Calculated properties

| formula | symmetry | functional | energy of formation [eV/atom] | observed |
|---|---|---|---|---|
| hexagonal CsLaO2 | P63/mmc, hexagonal | DFT (PBE) | -2.55 | - |
| rhombohedral Ir4SbTe7 | R3, rhombohedral | vdW-DF-cx | -0.25 | - |
| orthorhombic HgS (mercury sulfide) | Pnma, orthorhombic | r2SCAN+rVV10 | -0.22 | HgS (phase not stated): formation enthalpy -58.2 kJ/mol (298 K) |
| monoclinic AgCoF5 | C2/c, monoclinic | PBE+U | -1.84 | - |
| monoclinic Mn3Ni2O8 | C2/m, monoclinic | DFT (r2SCAN) | -1.77 | - |
| monoclinic InSbO4 (indium antimonate) | P2/c, monoclinic | DFT (PBE) | -1.44 | - |
| orthorhombic K3Mn5Na2O10 | Pmmn, orthorhombic | r2SCAN+U+rVV10 | -1.99 | - |
| tetragonal Co3Ni2Zn | P4/mmm, tetragonal | DFT (r2SCAN) | -0.06 | - |
| triclinic F3H2P | P1, triclinic | r2SCAN+D4 | -1.70 | - |
| Ba2BiO3I | P4/nmm | r2SCAN+rVV10 | -2.22 | - |
| monoclinic Ba2BiTe4Tl | C2/m, monoclinic | DFT (r2SCAN) | -1.16 | - |
| calcite LuBO3 | R-3c | r2SCANh | -3.35 | - |
| tetragonal BeCN2 | P42/mmc, tetragonal | DFT (r2SCAN) | -0.53 | - |
| monoclinic FeIr2NaO8 | C2/c, monoclinic | r2SCAN+U | -1.12 | - |
| Y3CHSe2 | P63/mmc | DFT (r2SCAN) | -1.51 | - |
| monoclinic F3N2Os | C2/c, monoclinic | DFT (r2SCAN) | -1.08 | - |
| BaSeS | Cc | DFT (r2SCAN) | -1.63 | - |
| tetragonal BaO6Si2Zn | I4/m, tetragonal | DFT (PBE) | -2.58 | - |
| chalcopyrite-type CuN2P | - | r2SCANh | -0.32 | - |
| tetragonal Ca(BH4)2 (calcium borohydride) | P42/m, tetragonal | r2SCAN+rVV10 | -0.40 | - |
| chalcopyrite AgSe2Tl | - | r2SCAN+rVV10 | -0.21 | - |
| orthorhombic Mn2NaO4 | Pnma, orthorhombic | r2SCAN+U | -2.01 | - |
| triclinic Ba3Ge7S17 | P1, triclinic | HSEsol | -0.85 | - |
| monoclinic Cl4H2O2 | P21, monoclinic | r2SCAN+D3 | -0.34 | - |